First-principles data

When Tb on Li's site in LiMg2RuH7 (P63/mmc) is calculated with r²SCAN with HSE06 band edges (remark: further charges may be stable), the number of unpaired spins in the +2 charge state (4f electrons not counted) is 0.00, the number of unpaired spins in the +1 charge state (4f electrons not counted) is 1 and the number of unpaired spins in the 0 charge state (4f electrons not counted) is 2. When magnesium at the holmium position in CsHoCdTe₃ (Cmcm, No. 63) is calculated with r²SCAN+rVV10 with HSE06 band edges (remark: further charges may be stable), the number of unpaired spins in the 0 charge state (4f electrons not counted) is 1 and the number of unpaired spins in the -1 charge state (4f electrons not counted) is 0.00. When thulium at the strontium position in SrSc₂F₈ (C2/m, No. 12) is calculated with r²SCAN with HSE06 band edges (remark: further charges may be stable), the number of unpaired spins in the +1 charge state (4f electrons not counted) is 0.00 and the number of unpaired spins in the 0 charge state (4f electrons not counted) is 1. When Rb on Nd's site in RbNdMo2O8 (Pbcn) is calculated with r²SCAN with HSE06 band edges, the number of unpaired spins in the -1 charge state (4f electrons not counted) is 1 and the number of unpaired spins in the -2 charge state (4f electrons not counted) is 0.00. When gadolinium at the lanthanum position in La₃CuGeSe₇ (P6₃, No. 173) is calculated with r²SCAN+rVV10 with HSE06 band edges, the number of unpaired spins in the +1 charge state (4f electrons not counted) is 1 and the number of unpaired spins in the 0 charge state (4f electrons not counted) is 0.00. We ran r²SCAN with HSE06 band edges on Er on Na's site in KNaSmTaO5 (P4/nmm) (remark: further charges may be stable) and found that its number of unpaired spins in the +2 charge state (4f electrons not counted) is 0.00, its number of unpaired spins in the +1 charge state (4f electrons not counted) is 1 and its number of unpaired spins in the 0 charge state (4f electrons not counted) is 0.00. We ran r²SCAN with HSE06 band edges on erbium at the tantalum position in baddeleyite-type tantalum oxynitride and found that its number of unpaired spins in the +4 charge state (4f electrons not counted) is 0.00, its number of unpaired spins in the +1 charge state (4f electrons not counted) is 1, its number of unpaired spins in the 0 charge state (4f electrons not counted) is 0.00 and its number of unpaired spins in the -2 charge state (4f electrons not counted) is 0.00. When magnesium at the praseodymium position in Pr₂MoB₂O₉ (P-1, No. 2) (2i site at (0.13, 0.42, 0.31)) is calculated with r²SCAN with HSE06 band edges, the number of unpaired spins in the 0 charge state (4f electrons not counted) is 1 and the number of unpaired spins in the -1 charge state (4f electrons not counted) is 0.00. When dysprosium at the tin position in ZrSnF₆ (P2/c, No. 13) is calculated with r²SCAN+rVV10 with HSE06 band edges, the number of unpaired spins in the +1 charge state (4f electrons not counted) is 0.00, the number of unpaired spins in the 0 charge state (4f electrons not counted) is 1 and the number of unpaired spins in the -1 charge state (4f electrons not counted) is 0.00. We ran r²SCAN with HSE06 band edges on erbium at the praseodymium position in cuspidine-type Pr₄Ga₂O₉ (Wyckoff position 4e at (0.47, 0.59, 0.19)) and found that its number of unpaired spins in the +1 charge state (4f electrons not counted) is 1 and its number of unpaired spins in the 0 charge state (4f electrons not counted) is 0.00. We ran r²SCAN with HSE06 band edges on erbium at the tellurium position in SnTe₃O₈ (Ia-3, No. 206) (remark: further charges may be stable) and found that its number of unpaired spins in the +3 charge state (4f electrons not counted) is 0.00, its number of unpaired spins in the 0 charge state (4f electrons not counted) is 1 and its number of unpaired spins in the -1 charge state (4f electrons not counted) is 0.00. We ran r²SCAN with HSE06 band edges on thulium at the barium position in Ba₃Si₂B₆O₁₆ (P-1, No. 2) (1a (0, 0, 0)) (remark: further charges may be stable) and found that its number of unpaired spins in the +1 charge state (4f electrons not counted) is 0.00 and its number of unpaired spins in the 0 charge state (4f electrons not counted) is 1.